DFT results

1. Hf<sub>5</sub>PbSe<sub>8</sub> in C2/m, monoclinic: LDA (remark: doubtful: it includes the strain energy of another functional's geometry) formation energy -1.1 eV per atom
2. Ba4PBiO in I4mm: GGA-PBEsol formation energy -1.5 eV per atom
3. Sc6Co2Ru3 in Immm: SevenNet-l3i5 (machine-learned potential) formation energy -0.4 eV per atom
4. SnPb<sub>3</sub>Se<sub>2</sub>Te<sub>2</sub> in Cmmm, orthorhombic: LDA (remark: doubtful: it includes the strain energy of another functional's geometry) formation energy -0.4 eV per atom